DFT results

1. dangling bond on an As atom bonded to two Ga and one As, near the interface of Al2O3 deposited on the As-terminated GaAs(001) surface, 1.2 Å into the GaAs from interface 1, the upper As-terminated (001) face of GaAs against Al2O3, total charge -1, reaction: As-H + H in a bond of the channel → bare As + H2: HISS (remark: one path at one site in one model; the bonds that change differ from those named; more than one step, with one saddle converged; not checked against measurements) energy of the transition state relative to the neutral dangling bond alone, H2 in the gas and an electron at the conduction edge of GaAs -0.08 eV